Computed values

| Compound | Symmetry | System | Functional | Result |
|---|---|---|---|---|
| InGa4BAs6 | P-4m2 | neutral B-on-As antisite (next to 2 Ga and 2 In), 24-atom cell | r2SCAN+rVV10 | calculated energy of the lowest unoccupied state relative to the highest occupied state 0.000 eV |
| rhombohedral Sb2Se2Te | R3m | Bi_Sb center (next to 6 Se), substituted fraction x = 1/14 | r2SCAN+rVV10 | energy of substitution -0.44 eV |
| orthorhombic TiBi2 | Fddd | (100) surface plane, film thickness 7.2 Å | r2SCAN | work function 4.28 eV |
| orthorhombic InAlBP3 | Pmn2_1 | (100) surface plane, film thickness 11.1 Å | LDA | calculated band gap E_g 0.97 eV |